With r2SCAN meta-GGA, we obtain for MgHf3Ru2 [P4/mmm] a mean atoms-in-molecules (AIM) basin volume for Mg of 6.2 Å^3, a mean atoms-in-molecules (AIM) basin volume for Hf of 17.7 Å^3 and a mean atoms-in-molecules (AIM) basin volume for Ru of 22.7 Å^3.
Calculations on Ba₁₀N₅IBr₄ [R3̄m, rhombohedral] with r²SCAN+rVV10 yield a mean atoms-in-molecules (AIM) basin volume for Ba of 27.7 Å^3, a mean atoms-in-molecules (AIM) basin volume for N of 21.8 Å^3, a mean atoms-in-molecules (AIM) basin volume for I of 45.5 Å^3 and a mean atoms-in-molecules (AIM) basin volume for Br of 38.3 Å^3.
Calculations on C₁₆H₁₀CdCl₂N₁₀S₂ [P1̄, triclinic] with r²SCAN+rVV10 yield a mean atoms-in-molecules (AIM) basin volume for Cd of 15.6 Å^3, a mean atoms-in-molecules (AIM) basin volume for C of 9.6 Å^3, a mean atoms-in-molecules (AIM) basin volume for N of 15.3 Å^3, a mean atoms-in-molecules (AIM) basin volume for H of 6.1 Å^3, a mean atoms-in-molecules (AIM) basin volume for S of 31.7 Å^3 and a mean atoms-in-molecules (AIM) basin volume for Cl of 28.8 Å^3.
With r²SCAN+U, we obtain for Mn₇Sn(PO₄)₁₂ [P1, triclinic] a mean atoms-in-molecules (AIM) basin volume for Mn of 6.5 Å^3, a mean atoms-in-molecules (AIM) basin volume for Sn of 9.4 Å^3, a mean atoms-in-molecules (AIM) basin volume for P of 2.7 Å^3 and a mean atoms-in-molecules (AIM) basin volume for O of 14.5 Å^3.